Ta2W3Mn (space group R-3m, no. 166) by PBEsol -> bulk modulus B0 261 GPa